DFT results

- SrSn3Te4 (space group R-3m): r²SCAN+rVV10 total magnetic moment per atom 0.00 μB per atom
- Mn2 Si2 Y1 (space group I4/mmm, No. 139): DFT (r2SCAN) total magnetic moment per atom 0.00 μB per atom
- In1 Ni3 Sn2 (space group P6/mmm, No. 191): DFT (r2SCAN) total magnetic moment per atom 0.00 μB per atom
- Co1 Gd2 Sn4 (space group Amm2, No. 38): DFT (r2SCAN) (remark: the magnetic order is undecided) total magnetic moment per atom 0.00 μB per atom
- Bi3V16O32 (space group P1): r²SCAN+U (remark: the magnetic order is undecided) total magnetic moment per atom 0.45 μB per atom
- As4 Mn5 (space group Cmc21, No. 36): DFT (r2SCAN) total magnetic moment per atom 0.41 μB per atom
- trirutile iron(II) tantalate: DFT (r2SCAN) total magnetic moment per atom 0.00 μB per atom
- Bi2 S6 Sr5 Te2 (space group P-3m1, No. 164): r²SCAN+rVV10 total magnetic moment per atom 0.00 μB per atom
- Ba1 Mg2 Sb2 (space group P-3m1, No. 164): DFT (r2SCAN) total magnetic moment per atom 0.00 μB per atom
- F3 Na1 Pb1 (space group R3c, No. 161): DFT (r2SCAN) total magnetic moment per atom 0.00 μB per atom
- CuAuSn (space group I4/mmm): DFT (r2SCAN) total magnetic moment per atom 0.00 μB per atom
- B1 Mg1 O3 Rb1 (space group P213, No. 198): DFT (r2SCAN) total magnetic moment per atom 0.00 μB per atom